Calculated properties

r2SCAN+U+rVV10 predicts that LiMnBr3 (R3c) has a theoretical minimum vertical gap between the valence and conduction bands of 4.17 eV.

r²SCAN gives Ba2BiMnO6 (Fm-3m) an average volume per atom of 14.0 Å³/atom.

r2SCAN+rVV10 predicts that CaMgTe2 (P4/nmm) has a theoretical minimum vertical gap between the valence and conduction bands of 1.80 eV.

r2SCAN+rVV10 predicts that InClF₂ (#136) has a modulus of rigidity (G) of 23 GPa and an E of 58 GPa.